compound, space group, case, functional, remark, effective mass of electrons [m0], measured
BrCl5Cs2Ge, I4mm, -, LDA, -, 0.56, -
LaO4Rb2Y, P2/m, -, PBEsol, -, 0.63, -
Cs2PdS2, Immm, -, r²SCAN, doubtful, 1.43, -
GaIn3P4, Amm2, +1.5% biaxial strain parallel to (001), GLLB-SC, -, 0.09, -
C5N4, R3c, +2.25% shear strain between [1-100] and [11-20], SCAN+rVV10, doubtful: the result may owe much to the strain of another method's geometry, 2.63, -
cesium tetrafluoroantimonate(III), C2, -, r²SCAN, -, 1.30, -
Be3Se4Te2Zn3, P3m1, -, PBEsol, -, 0.15, -
InN2Sc, Pmc21, keeping the InGaN2 lattice, r²SCAN, -, 0.38, -
BeCd5Te6, P3m1, -, LDA, -, 0.06, -
C2H12In2N2, P21/c, -, r2SCAN+D4+SOC, -, 0.91, -
Cd2SSeTe2Zn2, Amm2, -, GLLB-SC, -, 0.12, -
Ge4SnS4Te, R3m, -, rev-vdW-DF2, doubtful: the gap is so narrow that the bands may be inverted, 0.38, -
BiHgNaSr, F-43m, -4.5% biaxial strain parallel to (001), mTASK, -, 0.23, -
Mg3Cd2S5, R3m, -, r2SCAN+rVV10, -, 0.22, -
InLaSeTe, R3m, -, PBEsol, -, 0.69, -
Cd2Mg3O8Zn3, Cm, -, GLLB-SC, -, 0.35, -
B2Ba2MgO6, R-3m, -, PBEsol, -, 0.48, -
C8H6I4, P-1, at 6 GPa, LDA, -, 1.53, -
BrCl2CuIRb2, Amm2, -, HSE06, not the ground state, 1.10, -
AsBa2BiLi2, P-6m2, keeping the Li2Ba2SbBi lattice, HLE17, doubtful, 0.28, -
corundum-type indium oxide, -, [1-100] axis strained uniaxially by -3%, HSE06, -, 0.21, unstrained In2O3 (Ia-3): electron mass = 0.3 m_e (crystalline)
GeSe4Sr4Te, I4/m, -, PBEsol, doubtful, 0.16, -
AlGaO3, C2/c, -0.8% biaxial strain in the (001) plane, PBEsol, -, 0.33, -
Cd2O6Sn3Zn, P4mm, -, rVV10, -, 0.45, -